Calculated properties

Crystal; Symmetry; Functional; Lowest optical phonon frequency at Γ (imaginary shown as negative) [cm-1]
Fe₂PSiY; I4mm, #107; HSE06; 182.1